Simulation summary

Compound	Space group	Case	Functional	Mean transverse strain ε_trans [%]
alpha-quartz-type GaAsO4	#152	-2.4% uniaxial strain along [11-20]	PBEsol	0.649
TiMg2SiO6	#146	+1% uniaxial strain along [0001]	PBE	-0.153
Hg6HfMg	#187	-0.75% uniaxial strain along [0001]	r2SCAN	0.322
Al2YLaO6	#155	-1% uniaxial strain along [0001]	PBE	0.182
Nb2KRbO6	#123	+0.8% uniaxial strain along [001]	r2SCAN	-0.134
MoWS2Se2	#187	+0.5% uniaxial strain along [1-100]	PBE+D3(BJ)	-0.085
Co2Ag3Cu11	P3m1	-1.6% uniaxial strain along [0001]	LDA	0.454
10H-ZnS	-	+1.5% uniaxial strain along [11-20]	PBEsol	-0.449
Hf5CN4	#166	-1% uniaxial strain along [0001]	PBEsol	0.280
Ni2CaP2	#139	+3.6% uniaxial strain along [001]	PBEsol	-0.962
wurtzite CdSe	-	-0.5% uniaxial strain along [0001]	PBE	0.152
Cu3Sr2O4Br2	#139	-0.5% uniaxial strain along [001]	PBEsol	0.050
Sn3ZrSe8	#164	+1.5% uniaxial strain along [1-100]	PBE+D3(BJ)	-0.497
Hg2Cd4STe5	#156	+2% uniaxial strain along [0001]	PBE	-0.551
In2ScYN4	#166	-1.5% uniaxial strain along [11-20]	r2SCAN	0.387
VNb4TaN6	#174	+2% uniaxial strain along [1-100]	r2SCAN	-0.501
1T-TaS2	-	-0.5% uniaxial strain along [1-100]	PBE+D3(BJ)	0.087
SnGeO4	I-4m2	-1.2% uniaxial strain along [001]	PBE	0.408
Ni8PdFe2Mn	#99	+1.5% uniaxial strain along [001]	PBE	-0.527
tetragonal perovskite ZrSrO3	-	+1.6% uniaxial strain along [001]	PBE	-0.434
AlB5N6	R32	+1.6% uniaxial strain along [11-20]	PBE+D3(BJ)	-0.259
Hg2Cd4SSe5	#156	+0.5% uniaxial strain along [0001]	r2SCAN	-0.159
27R-SiC	-	+1.2% uniaxial strain along [1-100]	PBEsol	-0.177
ZnGeN2	#160	-1% uniaxial strain along [0001]	PBEsol	0.215
ScBiAl2O6	R3	-1.6% uniaxial strain along [0001]	PBE	0.249
YScIn2Al2N6	P3m1	+1% uniaxial strain along [0001]	PBEsol	-0.191
WMoN2	P-3m1	-1.5% uniaxial strain along [1-100]	PBEsol	0.380
Al3P2As	#156	+0.75% uniaxial strain along [0001]	PBEsol	-0.160
In2EuSi2	#99	+2.4% uniaxial strain along [001]	PBEsol	-0.423
Bi2O2Se	I4/mmm	-0.75% uniaxial strain along [001]	PBE	0.137
TiCrN2	#123	-1% uniaxial strain along [001]	PBE	0.151
SnPb6Se7	#139	+2% uniaxial strain along [001]	PBE	-0.185